First-principles data

Compound & Symmetry & Case & Method & Remark & Result \\
\hline
GaN & - & substitutional Ir on the Ga site, defect charge -1, electron spin 3/2, point symmetry close to C_3v & PBEsol on HSE06 geometries & - & total gallium spin population 0.26 electrons; total iridium spin population 1.78 electrons; total nitrogen spin population 0.96 electrons \\
clean InN(10-10) surface & - & reaction N2H4(g) → N2H3* + H* (dissociative adsorption; N2H3 goes to the In atom and H to the N atom) at two bonded surface atoms (bare In and bare N), surface supercell of 1.61 nm² & r2SCAN+rVV10 & - & transition-state interatomic distance of the N–In bond made in the reaction 2.28 Å; transition-state interatomic distance of the H–N bond made in the reaction 1.43 Å; d(N–H) at the TS (bond cleaved) 1.25 Å; lower bound on ν‡ (imaginary mode, absolute value) 1277 1/cm \\
a single Y adatom on bare anatase TiO2(101) & - & - & PBEsol & the same calculation in r2SCAN+rVV10 missed its lab check on metal adatoms; the adatom is metastable, as it's lower once it enters or rearranges the surface & adatom adsorption energy, E_ads = E(slab+atom) − E(slab) − E(atom) -6.604 eV \\
the aqueous conversion of [Hf(C4H5NO4)(OH)2(H2O)3] (dodecahedral, singlet, ligand bound by 1 amine N and 2 carboxyl O) to [Hf(C4H5NO4)(OH)2(H2O)] (octahedral, singlet, ligand bound by 1 amine N and 2 carboxyl O) & - & balanced by liquid water; ligand, in any protonation state: iminodiacetate & LC-ωPBE-D3(BJ)/SMD//B3LYP-D4 with no outer waters & not checked against measurements & standard Gibbs energy change at 25 °C -24.4 kJ mol⁻¹ \\
tetragonal P42/nmc HfO2 with Eu substituting 18.8% of the cation sites and charge-compensating vacancies on 4.69% of the O sites & - & relaxed lattice parameters and positions (zero stress), one Hf26Eu6O61 SQS, no configurational averaging & r2SCAN+rVV10 & this method missed its lab check; the tetragonal cell is distorted, and is tetragonal only on average; the atoms moved further after the cell was relaxed, which leaves some stress; nearer to cubic than to tetragonal & mean static relative permittivity at constant strain 25.3; ε_min^S (static, smallest principal value) 22.9; middle eigenvalue of the static dielectric tensor at fixed strain 25.7; largest principal static relative permittivity ε^S 27.5 \\
SiH4 adsorbed on Si-terminated C54-TiSi2(111) precovered with 3.9 (Cp) per nm² & - & A = 1.82 nm² & rev-vdW-DF2 & this method missed its lab check on clean surfaces; the layer has a lower arrangement that the search missed & adsorption energy E_ads (negative = bound) -0.27 eV \\
amorphous HfO2 with 6.7 OH per nm² & - & O atom (in C7H12HfNO; bonded to H and Hf, and to Hf of the surface) of the adsorbed product of the step O-Hf(C5H5)(NMe2)2* + H2O → O-Hf(C5H5)(NMe2)(OH)* + HNMe2 (earlier: HfCp(NMe2)3 binds at O-H and loses NMe2 as HNMe2), coverage 0.84 per nm² & r2SCAN on r2SCAN+rVV10 geometries & one small patch, and a learned potential made the glass; the product may have lower forms & ground-state Bader charge of O -1.29 e; final-state Bader charge of O, including the core-hole charge -0.98 e; screening electrons gained by the adsorbate with the core hole (Bader count, which overstates charge transfer) 0.19 \\
F adatom on Au(100) & - & - & transition-state theory on r2SCAN+rVV10 & this method missed its lab check on barriers & Γ_hop per path in the easiest direction at 25 °C 2.5e+10 s⁻¹; Γ_hop per path in the easiest direction at 100 °C 7e+10 s⁻¹; Γ_hop per path in the easiest direction at 250 °C 2.3e+11 s⁻¹ \\
amorphous Ga-Zn oxide (Ga:Zn = 2:1) & - & O atom (bonded to 2 Ga and 1 Zn; 3.13 Å from the defect) at interstitial H (charge +1; as a hydroxyl; nearest metals Ga at 2.3 Å, Zn at 2.6 Å, Zn at 2.6 Å, Ga at 3.1 Å and Zn at 3.1 Å) & r2SCAN & such values missed their lab check; a learned potential made the glass & electric quadrupole coupling constant C_Q of the O-17 nucleus 3.70 MHz; electric field gradient asymmetry parameter 0.84 \\
wet chemical oxidation of the In-As bond in InAs (cluster model In(OH)2(H2O)-AsH2) by aqueous Cl2 & - & with 3 extra water molecules treated explicitly, 1 mol L⁻¹ etchant, oxidation via a multistep mechanism & PBE0-D3(BJ)/SMD//B3LYP-D4 & this method missed its lab check; another path, with a much lower barrier, may be taken instead; rough, as its top isn't a saddle; the metal has fewer neighbors than in many solids, so may react far more easily than its film; the metal may hold too few waters; ωB97M-V's barriers on metals are below measured ones & ΔG‡ at 25 °C (maximum rise in G from the reactants or any prior minimum) 5.6 kJ mol⁻¹; per-bond log10 TST rate (rate in s⁻¹) for 1 M etchant at T = 25 °C 11.8 \\
amorphous In-Ga-Zn oxide (In:Ga:Zn = 4:1:1) & - & In atom (bonded to 6 O; 3.64 Å from the defect) at an O vacancy holding one H (charge -1; as H on metal; the missing O was bonded to 3 In and 1 Zn; nearest metals In at 1.9 Å, Zn at 2.2 Å, In at 2.3 Å, In at 2.5 Å and Ga at 3.2 Å) & LAK on r2SCAN geometries & such values missed their lab check, which had only other elements; a learned potential made the glass; it may ionize in a larger cell; metals trap two of the electrons, and in HSE06 such forms are almost never as stable as charge +1 & C_Q(¹¹⁵In) 290 MHz \\
orthorhombic Si2N2O & Cmc21 & Si2N2O-type (a > b > c), shear in the [001] direction on the (100) plane, remaining stresses relaxed to zero & RPBE & not checked against measurements & engineering shear strain at peak shear stress 32.4 % \\
reaction Ir(hfac)(CO)2* → Ir(hfac)(CO)* + CO* on Ir(111) precovered with 1.2 hfac per nm² & - & 1.61 nm² cell, hfac: hexafluoroacetylacetonate & rev-vdW-DF2 & this method missed its lab check on clean surfaces' barriers & activation energy from the adsorbed reactant 0.38 eV; saddle-point energy with respect to the gaseous reactant -2.47 eV; difference in gas-referenced transition-state energy between the covered and clean surfaces (covered − clean) 0.06 eV \\
ZnTe:As (F-43m, [As] = 1.1×10²¹ cm⁻³, 6.25% of the Te sublattice) & - & ordered doping with neutral centers, lattice parameters constrained to undoped r2SCAN+rVV10 values, excluding spin-orbit coupling & LAK on r2SCAN geometries & not checked against measurements & Fermi level position below the VBM in a rigid-band model of the undoped host with the same number of holes 0.252 eV; g(E_F) of the undoped host in the rigid-band model at equal hole concentration 7e+21 per eV per cm³ \\
trigonal W2C & P-31m & vacancy-assisted Nb migration, on the W sublattice, in a pair with one W vacancy & r2SCAN & - & Bader atomic charge of niobium in the transition-state configuration 1.36 e; μ(Nb) at the transition state 0 μB; saddle-point relaxation volume 0.3 Å3; closest Nb-C contact in the saddle-point configuration 2.12 Å \\
AlFI2* on Al-terminated NiAl(100) & - & - & rev-vdW-DF2 & this method missed its lab check on binding energies & Gibbs free energy change on adsorption (harmonic) at 200 °C and 10 Pa -1.66 eV; Gibbs free energy change on adsorption (harmonic) at 300 °C and 10 Pa -1.40 eV; Gibbs free energy change on adsorption (harmonic) at 400 °C and 10 Pa -1.14 eV \\
hexagonal GeO2 & - & complex of H in an interstitial position and a missing O atom, charge +1, C1 symmetry, local vibrational mode: the 2nd highest of 4, a bend or wag of H across its bond to O & r2SCAN & - & fractional contribution of the defect's hydrogen atom to the kinetic energy of the mode 0.92; fraction of the mode's kinetic energy on one O atom 1.00 Å from the defect H atom 0.07; vibration angle of the defect's H atom with respect to the c-axis 52 degrees \\
amorphous In-Zn-O with In:Zn = 2:1 & - & Zn atom (bonded to 4 O; 3.61 Å from the defect) (the lower in shift of 2 such) at an O vacancy (charge 0; the missing O was bonded to 1 In and 3 Zn; nearest metals Zn at 1.9 Å, In at 2.2 Å, Zn at 2.3 Å, Zn at 2.3 Å and In at 3.3 Å) & r2SCAN & not checked against measurements; a learned potential made the glass; includes a lasting rearrangement of the glass; with the core hole its sign may differ & initial-state Zn 1s core-level shift (CLS) from the mean Zn binding energy in the defect-free film 0.01 eV; change in the atom's initial-state Zn 1s binding energy on introducing the defect -0.07 eV \\
gas-phase ion-pair formation e⁻ + YCl3(py) → YCl2(py)⁺ (rearranged) + Cl⁻ + e⁻ & - & py: pyridine & ωB97M-V//ωB97X-D3(BJ) & not checked against measurements & thermodynamic threshold (T = 0 K) 7.28 eV \\
Rh(110) with one Rh atom 5.2 Å below the surface replaced by Sc & - & - & rev-vdW-DF2 & this method missed its lab check on pure metals; run without spin, though it may be magnetic & E_sub (Sc replacing Rh, solid Sc and Rh as references) -2.14 eV \\
aqueous Si(OSiH3)F2-OSiH3 + H3PO4 reaction (Si–O cleavage, SiO2 cluster model) & - & microsolvated by 4 extra waters, 1 mol/L etchant, associative route & ωB97M-V/C-PCM//B3LYP-D4 & this method missed its lab check & ΔG‡ at 25 °C (maximum rise in G from the reactants or any prior minimum) 61.1 kJ mol⁻¹; per-bond log10 TST rate (rate in s⁻¹) for 1 M etchant at T = 25 °C 2.1 \\
splitting of the silicon–nitrogen bond of SiF2-NH in the SiF2NH(SiH2NH) ring, a molecular model of silicon nitride, through H3O⁺-mediated acid hydrolysis in water & - & 3 additional explicit water molecules, 1 M etchant, associative pathway, not the lowest path found & ωB97M-V/SMD//B3LYP-D4 & this method missed its lab check; the vibrations don't confirm a saddle; ωB97M-V's Si-N barriers are far below those from measured etch rates & ΔG‡ at 25 °C (maximum rise in G from the reactants or any prior minimum) 40.4 kJ mol⁻¹ \\
Si(100)-(2×1), with one F on each dimer atom & - & surface F atom (bonded to Zr of the adsorbate; 2.6 Å above the adsorbate-free surface's top heavy atom; one of 2 alike) beside reacted Zr(NMe2)4 (split into C4H12F2N2Zr (with F2 from the slab, with no bond to the surface) and 2 × C2H6N (on Si)), coverage 0.85 per nm² & r2SCAN on r2SCAN+rVV10 geometries & other products may be lower & ground-state Bader charge of F -0.73 e; final-state Bader charge of F, including the core-hole charge 0.01 e; highest minus lowest initial-state F 1s core-level shift (CLS) among like atoms 0.29 eV \\
Al(CH3)2Cl adsorbed on Al-terminated Al3Ta(110) precovered with 17.9 Ta per nm² & - & 1.4 nm² cell & RPBE//rev-vdW-DF2 & the same calculation in rev-vdW-DF2 missed its lab check on clean surfaces; a bond is so stretched that an adsorbate may be little more than its pieces; an adsorbed state may be short-lived; it may split as it lands & adsorption energy E_ads (negative = bound) -2.30 eV; shift in adsorption energy vs. the clean surface (positive if weaker) -1.67 eV \\